First-principles data

## Pb solute at the Σ5(310)[001] STGB in bcc Mo, Γ = 1/0.78 atoms/nm²
PBEsol results
remark: the same calculation in r2SCAN missed its lab check
segregation energy from a substitutional site in bulk Mo (negative if bound) (most stable site): -1.07 eV